Simulation summary

crystal  space group  system  functional  computed band gap [eV]
Hf2Ti2CN3  Pmmm  on the lattice of Hf2Zr2CN3  LDA  0.00